DFT results

The neutral point defect Sn$_{\mathrm{Si}}$ (site 1 of 3) in trigonal ordered Sn$_{0.0625}$Si$_{0.4375}$Ge$_{0.5}$ (P3m1) (32-atom supercell, referenced to the pure elements) was studied in MACE-MPA-0 (machine-learned potential), where its formation energy equals 0.29 eV.

Within HSE06, the neutral point defect V$_{\mathrm{Si}}$ in orthorhombic ordered Ge$_{0.75}$Si$_{0.25}$ (Pmc2$_1$) (32-atom supercell, Ge-rich conditions) (remark: doubtful: it includes the strain energy of another functional's geometry) is found to have a formation energy of 3.28 eV.

The neutral point defect V$_{\mathrm{Os}}$ in tetragonal Cs$_2$OsCl$_4$Br$_2$ (I4/mmm) (36-atom supercell, referenced to the pure elements) was studied in PBEsol, where its formation energy equals 4.12 eV.

Within PET-OMat-S (machine-learned potential), the neutral point defect V$_{\mathrm{Mg}}$ (next to 2 Ag, 9 Mg and 3 Rh) in orthorhombic Mg$_3$RhAg (Cmcm) (30-atom supercell, referenced to the pure elements) is found to have a formation energy of 1.55 eV.

Within SCAN, the neutral point defect V$_{\mathrm{Sr}}$ in cubic SrPd$_4$Ag (F$\bar{4}$3m) (24-atom supercell, referenced to the pure elements) (remark: doubtful: it includes the strain energy of another functional's geometry) is found to have a formation energy of 4.17 eV.

Within r²SCAN+rVV10, the neutral point defect V$_{\mathrm{Cs}}$ in trigonal CsCu$_3$S$_2$ (P$\bar{3}$m1) (36-atom supercell, referenced to the pure elements) is found to have a formation energy of 3.72 eV.

Within r2SCAN, the neutral point defect Ir$_{\mathrm{Ga}}$ (next to 6 Ga and 8 Ir) in orthorhombic HfIr$_6$Ga$_5$ (Immm) (24-atom supercell, referenced to the pure elements) is found to have a formation energy of 1.44 eV.

A neutral Sb-on-Sc antisite in Sc2GeSb2Te7 (P-3m1) (36-atom cell, from the pure elements) was studied in rVV10, where its formation energy equals 2.34 eV.

Within vdW-DF-C09, the neutral point defect Li$_{\mathrm{i}}$ in monoclinic Ag$_3$PtF$_7$ (Cm) (33-atom supercell, referenced to the pure elements) (remark: doubtful: it includes the strain energy of another functional's geometry) is found to have a formation energy of -2.43 eV.

A neutral Se vacancy (site 2 of 3) in Hf2TaSe3Te3 (P3m1) (36-atom cell, from the pure elements) was studied in r²SCAN+D3(BJ)-ATM (remark: doubtful: it includes the strain energy of another functional's geometry), where its formation energy equals 4.34 eV.

The neutral point defect Cu$_{\mathrm{In}}$ in tetragonal CuIn$_2$AsTe$_2$ (I$\bar{4}$m2) (30-atom supercell, referenced to the pure elements) was studied in HSE06 (remark: doubtful: it includes the strain energy of another functional's geometry), where its formation energy equals 1.83 eV.

A neutral La vacancy in LaPd7 (Fm-3m) (32-atom cell, Pd-rich) was studied in PBEsol, where its formation energy equals 1.61 eV.